Within revM06, NiC$_2$N$_2$SeS (space group Cm) (parallel spins) is found to have a maximum site-projected spin moment of 1.620 Bohr magnetons.

PtPd$_6$Ag (space group P4/mmm) was studied in DFT (PBEsol), where its average DOS within approximately ±0.2 eV of the Fermi level equals 1.750 states/eV per atom.